Computed values

Calculations on V_O + N near the interface of a-HfO₂ on a-In₂O₃ (2.0 Å from interface 1 on the amorphous HfO₂ side) with TASK (remark: one site in one model; a metastable level in HSE06; the defect moves or rebonds away from this site; includes a wider rearrangement of the stack; the same calculation in HSE06 missed its lab check) yield an ε(+4/+3) − E_VBM, a-In₂O₃ of 1.56 eV and an ε(+3/+2) − E_VBM, a-In₂O₃ of 1.04 eV.